monoclinic K4RuO5 in #5 | r²SCAN | ⟨q_Bader⟩(K) 0.84 e | ⟨q_Bader⟩(Ru) 2.13 e | ⟨q_Bader⟩(O) -1.09 e
Mg4Sb2N in I4/mmm | r²SCAN | ⟨q_Bader⟩(Mg) 1.64 e | ⟨q_Bader⟩(Sb) -2.02 e | ⟨q_Bader⟩(N) -2.52 e
tetragonal HfTi2Ru3 in #123 | r²SCAN | ⟨q_Bader⟩(Hf) 1.54 e | ⟨q_Bader⟩(Ti) 1.46 e | ⟨q_Bader⟩(Ru) -1.48 e
triclinic UTeCl9 in #2 | r2SCAN+rVV10 | ⟨q_Bader⟩(U) 2.50 e | ⟨q_Bader⟩(Te) 1.89 e | ⟨q_Bader⟩(Cl) -0.49 e
triclinic LiGdW2O8 in #2 | r²SCAN | ⟨q_Bader⟩(Li) 0.91 e | ⟨q_Bader⟩(Gd) 2.30 e | ⟨q_Bader⟩(W) 3.08 e | ⟨q_Bader⟩(O) -1.17 e
Na6CoS4 in P63mc | r²SCAN | ⟨q_Bader⟩(Na) 0.84 e | ⟨q_Bader⟩(Co) 0.84 e | ⟨q_Bader⟩(S) -1.47 e
monoclinic C9H12N2O4 in #4 | r2SCAN+rVV10 | ⟨q_Bader⟩(C) 0.14 e | ⟨q_Bader⟩(H) 0.25 e | ⟨q_Bader⟩(O) -0.87 e | ⟨q_Bader⟩(N) -0.35 e
Mn2AlC in R3m | r²SCAN | ⟨q_Bader⟩(Mn) 0.47 e | ⟨q_Bader⟩(Al) 0.41 e | ⟨q_Bader⟩(C) -1.35 e
Ga in Cmcm | r²SCAN | ⟨q_Bader⟩(Ga) 0.00 e
trigonal K2ZrV2O8 in #147 | r²SCAN | ⟨q_Bader⟩(K) 0.89 e | ⟨q_Bader⟩(Zr) 2.75 e | ⟨q_Bader⟩(V) 2.26 e | ⟨q_Bader⟩(O) -1.13 e
tetragonal Nb8Au in #139 | r²SCAN | ⟨q_Bader⟩(Nb) 0.19 e | ⟨q_Bader⟩(Au) -1.53 e
monoclinic CsSbTe2 in #14 | r2SCAN+rVV10 | ⟨q_Bader⟩(Cs) 0.78 e | ⟨q_Bader⟩(Sb) 0.51 e | ⟨q_Bader⟩(Te) -0.65 e
monoclinic NiC4O4·6H2O in #14 | r2SCAN+U+rVV10 | ⟨q_Bader⟩(Ni) 1.40 e | ⟨q_Bader⟩(H) 0.64 e | ⟨q_Bader⟩(C) 0.86 e | ⟨q_Bader⟩(O) -1.25 e
tetragonal Sr2MnHfO6 in #123 | r2SCAN+U | ⟨q_Bader⟩(Sr) 1.64 e | ⟨q_Bader⟩(Mn) 2.01 e | ⟨q_Bader⟩(Hf) 2.68 e | ⟨q_Bader⟩(O) -1.33 e
tetragonal Sr4Zn in #87 | r²SCAN | ⟨q_Bader⟩(Sr) 0.65 e | ⟨q_Bader⟩(Zn) -2.58 e
monoclinic C10H12ClNO3 in #4 | r2SCAN+rVV10 | ⟨q_Bader⟩(C) 0.33 e | ⟨q_Bader⟩(H) 0.15 e | ⟨q_Bader⟩(O) -1.17 e | ⟨q_Bader⟩(N) -1.32 e | ⟨q_Bader⟩(Cl) -0.24 e
monoclinic C13H11N in #4 | r2SCAN+rVV10 | ⟨q_Bader⟩(C) 0.03 e | ⟨q_Bader⟩(H) 0.08 e | ⟨q_Bader⟩(N) -1.30 e
orthorhombic K2AgMnCl5 in #36 | r2SCAN+U+rVV10 | ⟨q_Bader⟩(K) 0.86 e | ⟨q_Bader⟩(Ag) 0.56 e | ⟨q_Bader⟩(Mn) 1.42 e | ⟨q_Bader⟩(Cl) -0.74 e
monoclinic K2CeAlSi4O12 in #15 | r2SCAN+U | ⟨q_Bader⟩(K) 0.90 e | ⟨q_Bader⟩(Ce) 2.24 e | ⟨q_Bader⟩(Al) 2.58 e | ⟨q_Bader⟩(Si) 3.33 e | ⟨q_Bader⟩(O) -1.66 e
tetragonal La4Pt in #87 | r²SCAN | ⟨q_Bader⟩(La) 0.54 e | ⟨q_Bader⟩(Pt) -2.16 e
Sn(BF4)I in C2/m | r2SCAN+rVV10 | ⟨q_Bader⟩(Sn) 1.33 e | ⟨q_Bader⟩(B) 2.52 e | ⟨q_Bader⟩(I) -0.37 e | ⟨q_Bader⟩(F) -0.87 e
tetragonal K2CoBr5 in #107 | r2SCAN+U+rVV10 | ⟨q_Bader⟩(K) 0.87 e | ⟨q_Bader⟩(Co) 1.06 e | ⟨q_Bader⟩(Br) -0.56 e
orthorhombic La4BiSe3 in #47 | r2SCAN+rVV10 | ⟨q_Bader⟩(La) 1.54 e | ⟨q_Bader⟩(Bi) -1.62 e | ⟨q_Bader⟩(Se) -1.52 e
tetragonal Cr2Cu2As3O in #129 | r2SCAN+rVV10 | ⟨q_Bader⟩(Cr) 1.24 e | ⟨q_Bader⟩(Cu) 0.16 e | ⟨q_Bader⟩(As) -0.50 e | ⟨q_Bader⟩(O) -1.29 e
tetragonal Mn2Pt8P in #123 | r²SCAN | ⟨q_Bader⟩(Mn) 1.14 e | ⟨q_Bader⟩(Pt) -0.33 e | ⟨q_Bader⟩(P) 0.33 e
Sr2Ag4ZnAl3 in P-4m2 | r²SCAN | ⟨q_Bader⟩(Sr) 1.40 e | ⟨q_Bader⟩(Ag) -1.36 e | ⟨q_Bader⟩(Zn) 0.01 e | ⟨q_Bader⟩(Al) 0.88 e
triclinic MgGa2VO6 in #1 | r2SCAN+U | ⟨q_Bader⟩(Mg) 1.76 e | ⟨q_Bader⟩(Ga) 1.99 e | ⟨q_Bader⟩(V) 2.23 e | ⟨q_Bader⟩(O) -1.33 e
rhombohedral SrNi12Si6 in #166 | r²SCAN | ⟨q_Bader⟩(Sr) 1.43 e | ⟨q_Bader⟩(Ni) -0.38 e | ⟨q_Bader⟩(Si) 0.53 e
monoclinic FeNiPt in #5 | r²SCAN | ⟨q_Bader⟩(Fe) 0.71 e | ⟨q_Bader⟩(Ni) 0.09 e | ⟨q_Bader⟩(Pt) -0.80 e
monoclinic Cs2NiCrSe4 in #15 | r2SCAN+rVV10 | ⟨q_Bader⟩(Cs) 0.80 e | ⟨q_Bader⟩(Ni) 0.47 e | ⟨q_Bader⟩(Cr) 1.16 e | ⟨q_Bader⟩(Se) -0.81 e
hexagonal Zr4InC2Bi in #187 | r²SCAN | ⟨q_Bader⟩(Zr) 1.59 e | ⟨q_Bader⟩(In) -0.96 e | ⟨q_Bader⟩(C) -2.24 e | ⟨q_Bader⟩(Bi) -0.92 e
monoclinic La2Y3Co2 in #12 | r²SCAN | ⟨q_Bader⟩(La) 0.30 e | ⟨q_Bader⟩(Y) 1.13 e | ⟨q_Bader⟩(Co) -1.99 e